DFT results

chalcopyrite copper gallium diselenide [I-42d, No. 122]; r2SCAN+rVV10; formation energy from the elements: -0.56 eV/atom [experimental value: formation enthalpy = -316.6 kJ/mol]
Br48Sb15Tl [Cm, No. 8]; HSE06+D3; formation energy from the elements: -0.61 eV/atom
Cu2GeSe4Sr [Ama2, No. 40]; r2SCAN+rVV10; formation energy from the elements: -0.81 eV/atom
SSeSi [P21/c, No. 14]; r2SCAN+rVV10; formation energy from the elements: -0.62 eV/atom
chalcopyrite AgGaSe2 [I-42d]; HSE06+D3; formation energy from the elements: -0.53 eV/atom [experimental value: formation enthalpy = -239.4 kJ/mol (298 K, EMF)]
Ca7Ir16O48V [P1, No. 1]; r2SCAN; formation energy from the elements: -1.37 eV/atom
AlLa4LiO8 [Cmmm, No. 65]; r2SCAN; formation energy from the elements: -3.47 eV/atom
CsGaP [Immm]; r2SCANh; formation energy from the elements: -0.49 eV/atom
In6WO12 [R-3]; r2SCANh; formation energy from the elements: -1.94 eV/atom
C2Ho2Mo [P42/mnm, No. 136]; r2SCAN; formation energy from the elements: -0.48 eV/atom
B2CaO6Ti [R-3, No. 148]; r2SCAN; formation energy from the elements: -3.04 eV/atom
IrN16Nb15 [Fmm2, No. 42], no spin; r2SCAN; formation energy from the elements: -1.14 eV/atom
Ga2Ge2Sr [P-3m1, No. 164]; r2SCAN; formation energy from the elements: -0.39 eV/atom
Al7Fe5Y [Imm2, No. 44]; r2SCAN; formation energy from the elements: -0.36 eV/atom
Mo5W3 [Pmm2, No. 25]; r2SCAN; formation energy from the elements: 0.00 eV/atom
AlSiZr4 [I422, No. 97]; r2SCAN; formation energy from the elements: -0.60 eV/atom
BaZnP2O7 [P-1]; r2SCAN; formation energy from the elements: -2.63 eV/atom
CrGe3Ti4 [P-31m, No. 162]; r2SCAN; formation energy from the elements: -0.62 eV/atom
LaRhPdGe2 [P4/nmm]; r2SCAN; formation energy from the elements: -0.93 eV/atom
B2HgO6Sn [R-3, No. 148]; r2SCAN+rVV10; formation energy from the elements: -1.98 eV/atom
K2PbCr2O8 [R-3m]; r2SCAN+rVV10; formation energy from the elements: -2.03 eV/atom
BCsO6Si2 [I41/acd, No. 142]; r2SCAN; formation energy from the elements: -2.86 eV/atom
Ni3GeS [Pmc21]; r2SCAN; formation energy from the elements: -0.32 eV/atom
CaPt4Si4Y [P4mm, No. 99]; r2SCAN; formation energy from the elements: -1.09 eV/atom
HgS5Zn4 [I-4, No. 82]; r2SCAN+rVV10; formation energy from the elements: -0.81 eV/atom
Sc8CoZn2 [C2/m]; r2SCAN; formation energy from the elements: -0.19 eV/atom
cubic CaSiO3 perovskite [Pm-3m]; HSE06; formation energy from the elements: -2.91 eV/atom [experimental value: CaSiO3 (triclinic, P-1): formation enthalpy = -1635 kJ/mol]
Nb3Se2 [I4/mmm]; r2SCAN+D4; formation energy from the elements: -0.73 eV/atom
C32Hf16OTi16 [R3m, No. 160], no spin; r2SCAN; formation energy from the elements: -0.94 eV/atom
Sc11Co4In9 [Cmmm]; r2SCAN+rVV10; formation energy from the elements: -0.51 eV/atom
Cd7Hg8O16Sb [C2/m, No. 12]; HSE06; formation energy from the elements: -0.70 eV/atom
La17O36RuSn6 [P1, No. 1]; r2SCAN; formation energy from the elements: -2.99 eV/atom